* organosilicate glass (SiCOH) with CH2 as a quarter of its bridges (modelled as Si32C16O48H32), reaction Si-O + H2S → Si-SH + H-O of one molecule with one Si-O bond, at one 1.62 Å bond picked as typical, with the attacked Si bonded to 3 O and 1 C, and the leaving O to 2 Si at an angle of 133° to the bond, in the product: r2SCAN+rVV10 (remark: the glass is a bond-switching model; the attacked bond doesn't fully break) interatomic distance from the attacked Si center to the leaving-group O 1.89 Å, distance between the attacked Si and the S of the molecule 2.30 Å, distance between the S of the molecule and the transferred H 3.65 Å, distance d(O–H) between the leaving and transferred atoms 0.99 Å
* non-crystalline Zn<sub>2</sub>SiO<sub>4</sub>, reaction Si-O + H2 → Si-H + H-O of one molecule with one Si-O bond, product end of the path, representative 1.6 Å Si–O bond, Si with 4 O, departing O with 1 Si and 2 Zn at 96° and 149° to the bond: r2SCAN+rVV10 (remark: a learned potential made the glass; other bonds change too; reducing the cations instead may be far more favourable; the attacked bond doesn't fully break) interatomic distance from the attacked Si center to the leaving-group O 1.73 Å, d(Si–H) between the attacked atom and the attacking atom from the molecule 1.52 Å, distance between the attacking H of the molecule and the transferred H 2.81 Å, distance d(O–H) between the leaving and transferred atoms 0.99 Å
* non-crystalline La<sub>2</sub>Si<sub>2</sub>O<sub>7</sub>, reaction Si-O + HF → Si-F + H-O of one molecule with one Si-O bond, at one 1.64 Å bond picked for a low product, with the attacked Si bonded to 4 O, and the leaving O to 1 Si and 2 La at angles of 96° and 108° to the bond, in the product: r2SCAN+rVV10 (remark: a learned potential made the glass; other bonds change too) interatomic distance from the attacked Si center to the leaving-group O 3.46 Å, distance between the attacked Si and the F of the molecule 1.68 Å, distance between the F of the molecule and the transferred H 3.68 Å, distance d(O–H) between the leaving and transferred atoms 0.98 Å
* non-crystalline TiSi<sub>2</sub>O<sub>6</sub>, reaction Si-O + H2O → Si-OH + H-O of one molecule with one Si-O bond, product of attack on Si bonded to 4 O at one representative 1.61 Å bond, leaving O bonded to 1 Si and 1 Ti, 139° bond angle at that O: r2SCAN+rVV10 (remark: a learned potential made the glass; other bonds change too; the attacked bond doesn't fully break) interatomic distance from the attacked Si center to the leaving-group O 1.81 Å, distance between the attacked Si and the O of the molecule 1.78 Å, distance between the O of the molecule and the transferred H 3.15 Å, distance d(O–H) between the leaving and transferred atoms 0.98 Å